amorphous mixed oxide of indium, gallium and zinc in the atomic proportions 3:2:1, O atom (bonded to 4 In; 3.73 Å from the defect) at interstitial H (charge +1; as a hydroxyl; nearest metals Zn at 2.3 Å, In at 2.4 Å, In at 2.6 Å, In at 2.7 Å and In at 3.5 Å)
functional: LAK on r2SCAN geometries
remark: such values missed their lab check; a learned potential made the glass
NQCC C_Q for ¹⁷O: -1.44 MHz

amorphous Ga-Zn oxide (Ga:Zn = 2:1), O atom (bonded to 3 Ga at 1.86 to 1.90 Å) (the lower in coupling of 2 such), defect-free, quenched sample 6
functional: HSE06 on r2SCAN geometries
remark: such values missed their lab check; a learned potential made the glass
NQCC C_Q for ¹⁷O: 5.56 MHz

low-density a-InGaZnO4 model with ρ = 5.53 g·cm⁻³, O atom (bonded to 1 In, 1 Ga and 2 Zn; 3.18 Å from the defect) at interstitial H (charge -1; as H on metal; nearest metals Ga at 1.5 Å, Ga at 2.7 Å, Ga at 2.8 Å, Ga at 3.2 Å and Zn at 3.3 Å)
functional: HSE06 on r2SCAN geometries
remark: such values missed their lab check; a learned potential made the glass; usually not the lowest form at this charge; includes a lasting rearrangement of the glass
NQCC C_Q for ¹⁷O: -2.74 MHz

amorphous In-Ga mixed oxide with a molar In-to-Ga ratio of 1:5, O atom (bonded to 1 In and 2 Ga; 2.97 Å from the defect) at an O vacancy (charge 0; the missing O was bonded to 1 In and 2 Ga; nearest metals Ga at 1.4 Å, In at 2.0 Å, Ga at 2.7 Å, Ga at 2.9 Å and Ga at 3.3 Å)
functional: LAK on r2SCAN geometries
remark: such values missed their lab check; a learned potential made the glass; the sign means little, as η is near 1
NQCC C_Q for ¹⁷O: -3.89 MHz